First-principles data

[r2SCAN+rVV10] polar o-phase (Pca21) ZrO2 (101) film with 8 layers of metal ions and vacuum on both sides, c-axis polarization, 1 HF added to each side of the slab, in-plane cell area 37 Å² (remark: not checked against measurements; it may have no barrier to the lower form; only metastable): change from the bulk in the spacing between cation layers 7 and 8 (counted from the polarization's positive face) = -7.6 %
[r2SCAN+rVV10] polar o-phase (Pca21) Hf0.5Zr0.5O2 (101) film with 8 layers of metal ions and vacuum on both sides, [001] polar axis, Hf and Zr on alternating atomic planes, NH3 adsorbed on both surfaces at 3 per 37 Å² each (remark: not checked against measurements; it may have no barrier to the lower form; only metastable): change from the bulk in the spacing between cation layers 7 and 8 (counted from the polarization's positive face) = -3.4 %